First-principles data

When rhombohedral CsLaO$_2$ [R$\bar{3}$m, No. 166] is calculated with DFT (PBEsol), the elastic stiffness c13 is 34.24 GPa, the elastic stiffness c33 is 110.7 GPa, the elastic stiffness c44 is 20.41 GPa, the Poisson's ratio (Voigt–Reuss–Hill average) is 0.296, the longitudinal wave velocity of the polycrystalline aggregate is 4.388 km s⁻¹ and the polycrystalline shear wave velocity is 2.362 km s⁻¹.
When tetragonal LaScGa$_2$ [P4/mmm, No. 123] is calculated with DFT (PBEsol), the elastic stiffness c13 is 53.92 GPa, the elastic stiffness c33 is 117.6 GPa, the elastic stiffness c44 is 56.29 GPa and the Poisson's ratio (Voigt–Reuss–Hill average) is 0.284.
We ran DFT (PBEsol) on hexagonal Ga$_5$C$_3$N [P6$_3$mc, No. 186] and found that its elastic stiffness c13 is 59.02 GPa, its elastic stiffness c33 is 284.8 GPa, its elastic stiffness c44 is 86.71 GPa, its Poisson's ratio (Voigt–Reuss–Hill average) is 0.229, its longitudinal wave velocity of the polycrystalline aggregate is 6.882 km s⁻¹ and its polycrystalline shear wave velocity is 4.081 km s⁻¹.
We ran DFT (PBEsol) on tetragonal Cs$_2$KRbS$_2$ [P$\bar{4}$m2, No. 115] and found that its elastic stiffness c13 is 10.47 GPa, its elastic stiffness c33 is 29.53 GPa, its elastic stiffness c44 is 4.36 GPa, its Poisson's ratio (Voigt–Reuss–Hill average) is 0.339, its longitudinal wave velocity of the polycrystalline aggregate is 2.796 km s⁻¹ and its polycrystalline shear wave velocity is 1.379 km s⁻¹.
We ran DFT (PBEsol) on tetragonal Mg$_3$Hg$_2$Se$_5$ [I$\bar{4}$m2, No. 119] and found that its elastic stiffness c13 is 43.24 GPa, its elastic stiffness c33 is 56.16 GPa, its elastic stiffness c44 is 21.67 GPa, its Poisson's ratio (Voigt–Reuss–Hill average) is 0.364, its longitudinal wave velocity of the polycrystalline aggregate is 3.584 km s⁻¹ and its polycrystalline shear wave velocity is 1.656 km s⁻¹.
When trigonal Li$_2$PbSe$_2$ [P$\bar{3}$m1, No. 164] is calculated with DFT (PBEsol), the elastic stiffness c13 is 29.53 GPa, the elastic stiffness c33 is 74.84 GPa, the elastic stiffness c44 is 29.32 GPa, the Poisson's ratio (Voigt–Reuss–Hill average) is 0.261, the longitudinal wave velocity of the polycrystalline aggregate is 3.641 km s⁻¹ and the polycrystalline shear wave velocity is 2.070 km s⁻¹.
When tetragonal B$_2$AlP$_2$As [I$\bar{4}$m2, No. 119] is calculated with DFT (PBEsol), the elastic stiffness c13 is 74.32 GPa, the elastic stiffness c33 is 247.8 GPa, the elastic stiffness c44 is 99.28 GPa, the Poisson's ratio (Voigt–Reuss–Hill average) is 0.211, the Vickers hardness H$_V$ from an empirical formula is 13.35 GPa and the longitudinal wave velocity of the polycrystalline aggregate is 8.397 km s⁻¹.
When trigonal BaInGeH [P3m1, No. 156] is calculated with DFT (PBEsol), the elastic stiffness c13 is 22.76 GPa, the elastic stiffness c33 is 49.49 GPa, the elastic stiffness c44 is 36.53 GPa, the Poisson's ratio (Voigt–Reuss–Hill average) is 0.198, the longitudinal wave velocity of the polycrystalline aggregate is 3.831 km s⁻¹ and the polycrystalline shear wave velocity is 2.352 km s⁻¹.
When trigonal MoSiGe [P3$_2$12, No. 153] is calculated with hybrid DFT (HSE06), the elastic stiffness c13 is 129.1 GPa, the elastic stiffness c33 is 429.9 GPa, the elastic stiffness c44 is 143.8 GPa, the Poisson's ratio (Voigt–Reuss–Hill average) is 0.213, the longitudinal wave velocity of the polycrystalline aggregate is 7.241 km s⁻¹ and the polycrystalline shear wave velocity is 4.372 km s⁻¹.
When trigonal Mg$_2$Zn$_4$S$_5$Se [P3m1, No. 156] is calculated with DFT (PBEsol), the elastic stiffness c13 is 42.78 GPa, the elastic stiffness c33 is 122.3 GPa, the elastic stiffness c44 is 20.79 GPa, the Poisson's ratio (Voigt–Reuss–Hill average) is 0.331, the longitudinal wave velocity of the polycrystalline aggregate is 5.302 km s⁻¹ and the polycrystalline shear wave velocity is 2.667 km s⁻¹.
When tetragonal B$_2$NP [I$\bar{4}$2d, No. 122] is calculated with SOGGA11, the elastic stiffness c13 is 136.6 GPa, the elastic stiffness c33 is 476.9 GPa, the elastic stiffness c44 is 260.5 GPa, the Poisson's ratio (Voigt–Reuss–Hill average) is 0.155, the Vickers hardness H$_V$ from an empirical formula is 34.12 GPa and the longitudinal wave velocity of the polycrystalline aggregate is 12.97 km s⁻¹.
When rhombohedral Cs$_2$SN$_2$ [R$\bar{3}$m, No. 166] is calculated with DFT (LDA), the elastic stiffness c13 is 9.72 GPa, the elastic stiffness c33 is 55.70 GPa, the elastic stiffness c44 is 11.41 GPa, the Poisson's ratio (Voigt–Reuss–Hill average) is 0.279, the longitudinal wave velocity of the polycrystalline aggregate is 3.052 km s⁻¹ and the polycrystalline shear wave velocity is 1.689 km s⁻¹.